DFT results

formula; symmetry; system; theory; remark; result
4H-silicon carbide; No. 186; W_i center, net spin 1 μB at charge +1 and 0 μB at charge 0; HSE06; such values missed their lab check; "ΔE_rel at q = +1, initial geometry q = 0 0.43 eV; Huang–Rhys factor in charge state +1, starting from the geometry of charge state 0 10; effective phonon energy at charge +1, +1/0 configuration coordinate 37 meV; ΔE_rel at q = 0, initial geometry q = +1 0.41 eV; Huang–Rhys factor in charge state 0, starting from the geometry of charge state +1 8.4; effective phonon energy at charge 0, +1/0 configuration coordinate 41 meV"
zinc-blende gallium arsenide; No. 216; Ir_i center, net spin 2 μB at charge +1 and 1 μB at charge 0, in a metastable form at charge +1; DD-r²SCAN; "the spin is unsure; such values missed their lab check"; "ΔE_rel at q = +1, initial geometry q = 0 0.29 eV; Huang–Rhys factor in charge state +1, starting from the geometry of charge state 0 32; effective phonon energy at charge +1, +1/0 configuration coordinate 9 meV; ΔE_rel at q = 0, initial geometry q = +1 0.25 eV; Huang–Rhys factor in charge state 0, starting from the geometry of charge state +1 21; effective phonon energy at charge 0, +1/0 configuration coordinate 11 meV"
wurtzite GaN; P63mc; Mn on Ga's site next to a vacancy of Ga, net spin 2 μB at charge -1 and 3 μB at charge -2; r²SCAN; "the spin is unsure; may be a broken-symmetry spin state; such values missed their lab check"; "ΔE_rel at q = -1, initial geometry q = -2 0.42 eV; Huang–Rhys factor in charge state -1, starting from the geometry of charge state -2 6.8; effective phonon energy at charge -1, -1/-2 configuration coordinate 52 meV; ΔE_rel at q = -2, initial geometry q = -1 0.65 eV; Huang–Rhys factor in charge state -2, starting from the geometry of charge state -1 11; effective phonon energy at charge -2, -1/-2 configuration coordinate 52 meV"
c-silicon; -; In_Si–B_Si complex, net spin 1 μB at charge -1 and 0 μB at charge -2; DD-r²SCAN; "the pair isn't bound at some charges; such values missed their lab check"; "ΔE_rel at q = -1, initial geometry q = -2 0.13 eV; Huang–Rhys factor in charge state -1, starting from the geometry of charge state -2 5.7; effective phonon energy at charge -1, -1/-2 configuration coordinate 23 meV; ΔE_rel at q = -2, initial geometry q = -1 0.17 eV; Huang–Rhys factor in charge state -2, starting from the geometry of charge state -1 5.8; effective phonon energy at charge -2, -1/-2 configuration coordinate 29 meV"
beta-Si3N4; P63/m; As on N's site, on the N site with 3 Si neighbours at a mean 1.74 Å, net spin 0 μB at charge 0 and 1 μB at charge -1; r²SCAN; "one charge is never the lowest (negative U); such values missed their lab check"; "ΔE_rel at q = 0, initial geometry q = -1 1.86 eV; Huang–Rhys factor in charge state 0, starting from the geometry of charge state -1 39; effective phonon energy at charge 0, 0/-1 configuration coordinate 45 meV; effective phonon energy at charge -1, 0/-1 configuration coordinate 45 meV; emission FWHM at 0 K for hole capture in charge state -1 0.73 eV"
diamond-cubic germanium; No. 227; Ta_Ge center, net spin 1 μB at charge 0 and 2 μB at charge -1; HISS; such values missed their lab check; "ΔE_rel at q = 0, initial geometry q = -1 0.03 eV; Huang–Rhys factor in charge state 0, starting from the geometry of charge state -1 1.9; effective phonon energy at charge 0, 0/-1 configuration coordinate 17 meV; ΔE_rel at q = -1, initial geometry q = 0 0.03 eV; Huang–Rhys factor in charge state -1, starting from the geometry of charge state 0 2.0; effective phonon energy at charge -1, 0/-1 configuration coordinate 17 meV"
zinc-blende SiGe; F-43m; interstitial Ge, an ordered alloy, net spin 0 μB at charge +2 and 1 μB at charge +1; r²SCAN; "one charge is never the lowest (negative U); such values missed their lab check"; "ΔE_rel at q = +2, initial geometry q = +1 0.07 eV; Huang–Rhys factor in charge state +2, starting from the geometry of charge state +1 4.5; effective phonon energy at charge +2, +2/+1 configuration coordinate 16 meV; ΔE_rel at q = +1, initial geometry q = +2 0.03 eV; Huang–Rhys factor in charge state +1, starting from the geometry of charge state +2 2.5; effective phonon energy at charge +1, +2/+1 configuration coordinate 14 meV"
α-quartz silica; -; Te_O center, net spin 2 μB at charge +2 and 1 μB at charge +1, in a metastable form at charge +2; r²SCAN; such values missed their lab check; ΔE_rel at q = +1, initial geometry q = +2 1.66 eV
m-hafnium oxide; -; S_O center, on the O site with 3 Hf neighbours at a mean 2.08 Å, net spin 0 μB at charge +4 and 1 μB at charge +3, in a metastable form at charge +3; HISS; "it has rearranged away from the named sites; the same atoms are lower as another defect; a lower electronic state was found; one charge is never the lowest (negative U); such values missed their lab check"; "ΔE_rel at q = +4, initial geometry q = +3 3.17 eV; Huang–Rhys factor in charge state +4, starting from the geometry of charge state +3 49; effective phonon energy at charge +4, +4/+3 configuration coordinate 63 meV; ΔE_rel at q = +3, initial geometry q = +4 1.96 eV; Huang–Rhys factor in charge state +3, starting from the geometry of charge state +4 81; effective phonon energy at charge +3, +4/+3 configuration coordinate 22 meV"
HfZrO4 (HZO); No. 7; Co_Hf center, net spin 2 μB at charge +1 and 3 μB at charge 0, in a metastable form at charge 0; DD-r²SCAN; "the same atoms are lower as another defect; such values missed their lab check"; "ΔE_rel at q = +1, initial geometry q = 0 1.29 eV; Huang–Rhys factor in charge state +1, starting from the geometry of charge state 0 33; effective phonon energy at charge +1, +1/0 configuration coordinate 34 meV; ΔE_rel at q = 0, initial geometry q = +1 1.07 eV; Huang–Rhys factor in charge state 0, starting from the geometry of charge state +1 29; effective phonon energy at charge 0, +1/0 configuration coordinate 31 meV"
monoclinic ZrO2; P21/c; vacancy of O, on the O site with 3 Zr neighbours at a mean 2.09 Å, net spin 0 μB at charge +2 and 1 μB at charge +1; DD-r²SCAN; such values missed their lab check; "ΔE_rel at q = +2, initial geometry q = +1 1.18 eV; Huang–Rhys factor in charge state +2, starting from the geometry of charge state +1 30; effective phonon energy at charge +2, +2/+1 configuration coordinate 33 meV; ΔE_rel at q = +1, initial geometry q = +2 1.15 eV; Huang–Rhys factor in charge state +1, starting from the geometry of charge state +2 29; effective phonon energy at charge +1, +2/+1 configuration coordinate 34 meV"
sapphire (alumina); -; Cr_Al center, net spin 3 μB at charge 0 and 4 μB at charge -1; DD-r²SCAN; such values missed their lab check; "ΔE_rel at q = 0, initial geometry q = -1 1.69 eV; Huang–Rhys factor in charge state 0, starting from the geometry of charge state -1 23; effective phonon energy at charge 0, 0/-1 configuration coordinate 66 meV; ΔE_rel at q = -1, initial geometry q = 0 1.74 eV; Huang–Rhys factor in charge state -1, starting from the geometry of charge state 0 26; effective phonon energy at charge -1, 0/-1 configuration coordinate 61 meV"
wurtzite aluminum nitride; No. 186; V_N center, net spin 1 μB at charge +2 and 0 μB at charge +1; HISS; such values missed their lab check; "ΔE_rel at q = +2, initial geometry q = +1 1.20 eV; Huang–Rhys factor in charge state +2, starting from the geometry of charge state +1 34; effective phonon energy at charge +2, +2/+1 configuration coordinate 31 meV; ΔE_rel at q = +1, initial geometry q = +2 1.31 eV; Huang–Rhys factor in charge state +1, starting from the geometry of charge state +2 30; effective phonon energy at charge +1, +2/+1 configuration coordinate 39 meV"
InGaZnO4 (IGZO); No. 10; S_O center, with its cations ordered, on the O site with 1 Ga + 3 In neighbours at a mean 2.15 Å, net spin 0 μB at charge +6 and 1 μB at charge +5, in a metastable form at charge +6; HSE06; "it has rearranged away from the named sites; the same atoms are lower as another defect; one charge is never the lowest (negative U); an unsure charge correction; from an extrapolated curve; such values missed their lab check"; "ΔE_rel at q = +5, initial geometry q = +6 1.77 eV; Huang–Rhys factor in charge state +5, starting from the geometry of charge state +6 62"